According to r2SCAN, Ga4ScAlN6 (Cm) (-3.6% uniaxial strain along [001], other dimensions held) has an average electron effective mass of 0.24 m₀. At the WC level, monoclinic ordered LuTa0.5Nb0.5O4 (P2, #3) shows an average electron effective mass of 3.78 m₀. At the PBEsol level, orthorhombic Cu2SiO3 (Cmc2_1, #36) shows an average electron effective mass of 0.72 m₀. According to LDA, orthorhombic TiBaO3 (Amm2, #38) (uniaxial strain ∥ [100]: +4.5%, transverse dimensions constant) has an average electron effective mass of 1.00 m₀. When TiBaO3 (P4mm) is measured, the electron mass is 6.5 m_e (n-type). According to r2SCAN, cubic K2SeBr6 (Fm-3m, #225) (-2% [111] uniaxial strain) (remark: doubtful) has an average electron effective mass of 0.35 m₀. At the PBEsol level, zinc-blende GaN (F-43m) (+3% biaxial strain in the (110) plane) shows an average electron effective mass of 0.13 m₀. When unstrained GaN (zincblende, F-43m) is measured, the electron mass is 0.15 m_e. According to optB86b-vdW, rhombohedral NbNaO3 (R3c, #161) (+0.75% [0001] uniaxial strain) has an average electron effective mass of 1.08 m₀. According to PBEsol, reidite (ZrSiO4) (-1% biaxial strain parallel to (100)) (remark: doubtful) has an average electron effective mass of 3.42 m₀. At the revPBE+D3(BJ) level, In2AlN3 (Cmc21) (-0.8% biaxial strain in the (100) plane) shows an average electron effective mass of 0.14 m₀. At the LDA level, orthorhombic NaAs (P2_12_12_1, #19) (1 GPa) shows an average electron effective mass of 0.27 m₀. According to PBEsol, rhombohedral BiKO2 (R-3m, #166) (2.5 GPa) has an average electron effective mass of 0.33 m₀. According to PBEsol, Ga4P3As (R3m) (remark: doubtful) has an average electron effective mass of 0.17 m₀.